{"compound": "Ba2Mg3Al", "space_group": "R-3m", "system": "Pb substituting for Al, 1 in 4", "method": "r²SCAN", "substitution energy [eV]": -1.2}
{"compound": "akimotoite (MgSiO3)", "system": "germanium substitutional on magnesium, 1-in-8 replacement", "method": "PET-OMat-S (machine-learned potential)", "substitution energy [eV]": 5.2}